Computed values

formula & system & theory & minimum bond length from adsorbed-species iodine to surface rhodium [Å] & r(I–H) within the adsorbate [Å] \\
\hline
HI on Cl-precovered Rh(111) (6.0 Cl/nm²) & surface cell area 1.01 nm² & rev-vdW-DF2 & 2.66 & 1.68 \\